First-principles data

When a (1 3 1)-oriented N4ThZr2 surface [Cmcm, orthorhombic] is calculated with r2SCAN, the surface energy is 1.4 J/m2.

When a (0001)-oriented HgO4Si2 surface [R-3m, rhombohedral] is calculated with r2SCAN, the surface energy is 0.0 J/m2.

We ran r2SCAN+rVV10 on a (01-14)-oriented AsKS2Sc2 surface [P-3m1, trigonal] and found that its surface energy is 0.6 J/m2.

When a (3 3 1)-oriented GeRu9Sb8Zn6 surface [Fm-3m, cubic] is calculated with r2SCAN+rVV10, the surface energy is 1.9 J/m2.

We ran r2SCAN on a (0001)-oriented SbSn4Te2 surface [R3m, rhombohedral] and found that its surface energy is 0.3 J/m2.

When the (2 0 1) face of Ta2O5 (tantalum pentoxide) [Pnma, orthorhombic] is calculated with r2SCAN, the surface energy is 0.8 J/m2.

We ran r2SCAN+rVV10 on the (110) surface of Na5WSbSe8 [P-4] and found that its surface energy is 0.3 J/m2.

We ran r2SCAN on a (11-22)-oriented Ga2La6Pd surface [P-62m, hexagonal] and found that its surface energy is 0.9 J/m2.

When the (1 0 0) face of HfV2O7 (hafnium pyrovanadate) [Pa-3, cubic] is calculated with r2SCAN, the surface energy is 0.6 J/m2.

When the (010) surface of LiCuSi2B12 [Cc] is calculated with r2SCAN, the surface energy is 2.0 J/m2.

When the (110) surface of Cu(NO3)2 [P41212] is calculated with r2SCAN+U+rVV10, the surface energy is 0.1 J/m2.

We ran r2SCAN on a (11-20)-oriented Mo2Ru2ScTi2 surface [R-3m, rhombohedral] and found that its surface energy is 2.5 J/m2.

We ran r2SCAN+rVV10 on the (0001) surface of SrMg2As2 [P-3m1] and found that its surface energy is 0.8 J/m2.

We ran r2SCAN on a (1 1 0)-oriented LaMg2Zn4 surface [I4/mmm, tetragonal] and found that its surface energy is 0.9 J/m2.

When a (10-10)-oriented hexagonal diamond silicon surface is calculated with r2SCAN, the surface energy is 1.4 J/m2. Measurements on Si (Fd-3m) find a surface energy of 1.24 J/m² (single crystal, solid-vapour).

When a (1 1 0)-oriented Cr2La3O12Ru2Sr surface [P1, triclinic] is calculated with r2SCAN, the surface energy is 1.5 J/m2.